First-principles data

Fe₂Ni₂Cu (C2/m)
functional: r2SCAN
ε1 at 633 nm: -5.5
dielectric loss factor ε″ at 633 nm wavelength: 22

ordered SrNi₂Sb₁.₅As₀.₅ (P-4m2)
functional: r2SCAN
ε1 at 633 nm: -3.2
dielectric loss factor ε″ at 633 nm wavelength: 8.9

Y6PdAg5 (Cmmm)
functional: r2SCAN
ε1 at 633 nm: -3.0
dielectric loss factor ε″ at 633 nm wavelength: 5.8

Ni₂AsTe₂ (P6₃/mmc)
functional: r²SCAN+rVV10
ε1 at 633 nm: -4.8
dielectric loss factor ε″ at 633 nm wavelength: 22

Ca2PtAl3 (P63/mmc)
functional: r2SCAN
ε1 at 633 nm: -1.9
dielectric loss factor ε″ at 633 nm wavelength: 21

LaYAuSi₃ (Fmmm)
functional: r2SCAN
ε1 at 633 nm: 6.8
dielectric loss factor ε″ at 633 nm wavelength: 20

Ag3Au2In2 (C2/m)
functional: r2SCAN
ε1 at 633 nm: -23
dielectric loss factor ε″ at 633 nm wavelength: 17

La₆Mg₂₃Se (Fm-3m)
functional: r2SCAN
ε1 at 633 nm: -14
dielectric loss factor ε″ at 633 nm wavelength: 19